RPBE on rescaled r2SCAN geometries run on NbC (niobium monocarbide) (space group Fm-3m, no. 225), V_C–Cl complex (remark: not checked against measurements; the small cell strains the interstitial, raising its energy) finished: log10 of the vacancy concentration per host atom required to trap 50% of the Cl at 100 °C = -59.7, log10 of the vacancy concentration per host atom required to trap 50% of the Cl at 400 °C = -32.5, log10 of the vacancy concentration per host atom required to trap 50% of the Cl at 800 °C = -19.9